First-principles data

According to HSE06 on r²SCAN geometries, a Ga atom (bonded to 5 O; to 4 O without the defect; 4.00 Å from the defect) at an O vacancy holding one H (charge -1; as H on metal; the missing O was bonded to 2 In and 1 Ga; nearest metals Ga at 1.6 Å, In at 1.9 Å, In at 2.3 Å, In at 3.2 Å and Zn at 3.3 Å) in non-crystalline In–Ga–Zn oxide with [In]:[Ga]:[Zn] = 1:2:1 (remark: such values missed their lab check; a learned potential made the glass; metals trap two of the electrons, and in HSE06 such forms are almost never as stable as charge +1) has a C_Q (e²qQ/h) of ⁷¹Ga of -10.4 MHz. At the LAK on r²SCAN geometries level, a Ga atom (bonded to 5 O; 3.97 Å from the defect) at interstitial H (charge -1; as H on metal; nearest metals Ga at 1.7 Å, Ga at 2.0 Å, Ga at 2.2 Å, Ga at 2.7 Å and Ga at 2.9 Å) in a-GaZnO (Ga:Zn = 5:1) (remark: such values missed their lab check; a learned potential made the glass; usually not the lowest form at this charge) shows a C_Q (e²qQ/h) of ⁷¹Ga of 20.2 MHz.